1. Si(100)-(2×1) with a monolayer of hydrogen (one H on every dimerized Si), reaction Si-H* + SiH3(NSi2H6) → Si-SiH3* + disilazane (ligand exchange on a hydrogen-ended surface), 1.18 nm² supercell: transition-state theory on HSE06-D3(BJ)//r2SCAN+rVV10 with a ωB97M-V cluster correction (remark: not checked against measurements) log10 of the rate constant of crossing the barrier in s⁻¹ (from the adsorbed state, 300 °C) -4.1, log10 of the rate constant of crossing the barrier in s⁻¹ (from the adsorbed state, 400 °C) -1.7
2. amorphous indium gallium zinc oxide with an atomic ratio of In:Ga:Zn = 1:1:2, O atom (bonded to 1 In and 3 Zn; 3.20 Å from the defect) at interstitial H (charge -1; as a hydroxyl; nearest metals Zn at 2.5 Å, Zn at 2.6 Å, Ga at 2.9 Å, In at 3.4 Å and Ga at 3.5 Å): r2SCAN (remark: not checked against measurements; a learned potential made the glass; metals trap two of the electrons, and in HSE06 such forms are almost never as stable as charge +1; without the cell's charged background, about 0.2 eV higher per unit of positive charge; with the core hole its sign may differ) initial-state O 1s binding-energy shift (relative to its element's mean in the defect-free film) 0.14 eV, initial-state O 1s binding-energy shift (relative to the same atom without the defect) -0.20 eV
3. reaction TiBr4* + SiCl3* → TiBr3* + SiBrCl3* on Si-terminated C49-TiSi2(021) (axes a < c < b): harmonic transition-state theory on RPBE//rev-vdW-DF2 (remark: the surface itself rearranges; the path may rise further; only an estimate, as no saddle converged; further bonds break past the saddle) log10 of the backward rate constant in s⁻¹ (300 °C, per site at unit coverages) 13.1
4. a-Al<sub>2</sub>O<sub>3</sub> (7.2 OH/nm²), MoO2Cl2 adsorbed on a full inhibitor layer of benzotriazole (bound by benzotriazole + OH* → C6H4N3* + H2O; 3.6 per nm²), less one molecule per cell,, 1.11 nm² slab cell, gas phase at 10 Pa: transition-state theory on rev-vdW-DF2//r2SCAN+rVV10 (remark: not checked against measurements; one patch of a glass that a learned potential made; the slab has a lower form; with estimated vibrations) log10 of the equilibrium fractional coverage by the intact molecule, ignoring reactions (400 °C) -5.8
5. solid In(C12H22N3)(Me)2 (C12H22N3 has SMILES CN(C)Cc1ccc(CNC(C)(C)C)[n-]1), molecular crystal, P21/c symmetry, primitive-cell Z = 4, hypothetical structure with the Al analogue as template: PBE0-D4//rev-vdW-DF2 (remark: the same calculation in rev-vdW-DF2 missed its lab check on differences between like compounds; the real compound may be bridged, and far less volatile) static sublimation energy (no vibrations) 112.8 kJ/mol, sublimation enthalpy at 298 K (estimated as the static energy minus 2RT) 107.9 kJ/mol, D4 dispersion part of the static sublimation energy 114.7 kJ/mol
6. polar orthorhombic (Pca21) Hf0.5Zr0.5O2 with Y on 6.25% of the cation sites, Gd on 6.25% of the cation sites and compensating vacancies on 3.12% of the O sites, stress-free, one quasi-random Hf14Zr14Y2Gd2O62 cell, single domain, axis 1 the long one and 3 along the polarization as counted from fluorite: LDA (remark: not checked against measurements) piezoelectric constant e33 -0.87 C/m², piezoelectric constant e31 0.45 C/m², piezoelectric constant e32 -1.11 C/m², piezoelectric constant e15 0.29 C/m², piezoelectric constant e24 0.90 C/m²
7. the aqueous cleavage of the Si-N bond of Si(NHSiH3)F2-NHSiH3 (a cluster model of silicon nitride) by acid hydrolysis with H3O⁺, 3 further explicit waters, etchant at 1 mol/L, associative path: ωB97M-V/C-PCM//B3LYP-D4 (remark: this method missed its lab check; in ωB97M-V/SMD it lies below a neighboring minimum, so is no barrier from that side) Gibbs energy of the second transition state relative to the separated reactants (H transfer, 25 °C) 20.0 kJ/mol
8. AlN (wurtzite), Mg content 16.7% and Ta content 8.33% of cation sites, (0001) growth plane, +1% biaxial strain, one quasi-random Al<sub>36</sub>Mg<sub>8</sub>Ta<sub>4</sub>N<sub>48</sub> simulation cell, free of domain walls: r2SCAN+rVV10 (remark: not checked against measurements) elastic constant C11 326 GPa, elastic constant C12 123 GPa, elastic constant C13 111 GPa, elastic constant C33 256 GPa, elastic constant C44 109 GPa
9. amorphous indium gallium zinc oxide with an atomic ratio of In:Ga:Zn = 4:2:3, Ga atom (bonded to 4 O; 3.82 Å from the defect) at an O vacancy (charge +2; the missing O was bonded to 2 In, 1 Ga and 1 Zn; nearest metals Ga at 2.0 Å, In at 2.1 Å, In at 2.5 Å, Zn at 2.6 Å and Zn at 3.2 Å): HSE06 on r2SCAN geometries (remark: such values missed their lab check; a learned potential made the glass) quadrupole coupling C_Q of ⁷¹Ga 18.6 MHz
10. amorphous SiO2 with 4.1 OH per nm², C atom (in a molecule with no bond to the surface; bonded to 3 H and Si; one of 3 alike) of intact adsorbed trimethyl(pyrrolidino)silane, coverage 0.69 per nm²: PBEsol ΔSCF on r2SCAN+rVV10 geometries (remark: not checked against measurements; one small patch, and a learned potential made the glass; the surface is metastable, as it has a lower form; at best metastable, as a reacted form is lower) core-level C 1s binding-energy shift (relative to C bonded to 3 H and Si in gaseous SiMe3(NC4H8)) 0.48 eV
11. gaseous BF3(NH3), name: amminetrifluoroboron: ωB97M-V without VV10//ωB97X-D3(BJ) dipole moment 6.08 D
12. bare non-crystalline InGaZnO<sub>4</sub>, C atom (bonded to 2 O and C) of intact adsorbed acetic acid, at a coverage of 0.86/nm²: r2SCAN ΔSCF on r2SCAN+rVV10 geometries (remark: its lab check passed, but had no case like this; one small patch, and a learned potential made the glass; at best metastable, as a reacted form is lower; less sure, as electrons probably drifted into a level that the hole pulls down) core-level C 1s binding energy (from the vacuum level of the adsorbate-free surface, calibrated to one measured line) 294.71 eV
13. Au (Fm-3m), in shear on (001) along [110], other stresses relaxed: r2SCAN (remark: past the first instability in r2SCAN) volume change (at 10.5% shear strain) 0.8 %, volume change (at 12.2% shear strain) 1.0 %, volume change (at 14% shear strain) 1.3 %, volume change (at 15.8% shear strain) 1.5 %, volume change (at 17.5% shear strain) 1.8 %
14. isolated Rb⁰–Au⁰ atom pair, pair energy minus the sum of the isolated-atom energies, lowest state found: scalar-relativistic MP2 (remark: not checked against measurements) interaction energy (1.8 Å apart) 6.574 eV, interaction energy (2 Å apart) 1.696 eV, interaction energy (2.2 Å apart) -0.691 eV, interaction energy (2.4 Å apart) -1.912 eV
15. Ge(100)(2×1) with two H atoms per dimer (one on each Ge), etch step (*Ge)2(*GeH)GeH + HF(g) → (*Ge)2GeHF + *GeH2 (HF breaking the Ge-Ge dimer bond), 1.28 nm² surface cell: r2SCAN+rVV10 (remark: this method missed its lab check on barriers) activation barrier (from the adsorbed state) 1.39 eV, transition-state energy (relative to the separated reactants) 1.20 eV, reverse barrier 1.54 eV
16. Mo2N (I41/amd), interstitial Co: r2SCAN Bader charge of Co -0.69 e, magnetic moment of Co 0.0 μB, relaxation volume 12.2 Å³, shortest Co-Mo distance 2.20 Å